AM05 predicts that a neutral Mg vacancy (next to 10 Mg, 1 Si and 1 Zn) in Mg14ZnSi (P-6m2) (32-atom cell, from the pure elements) (remark: doubtful: it includes the strain energy of another functional's geometry) has a defect formation enthalpy ΔH<sub>f</sub> of 0.8 eV.